Calculated properties

CoHf3Ge2 [Pnma], (100) slab, 10.5 Å film; HSE06; theoretical VBM–CBM gap: 0.00 eV